ordered Hg0.5Zn0.5Se0.5Te0.5 (R3m, #160) / vdW-DF-C09 / volume per atom 29.4 Å³ per atom
Ga3BN3P (P3m1, #156) / HSE06 / computed band-gap energy 1.36 eV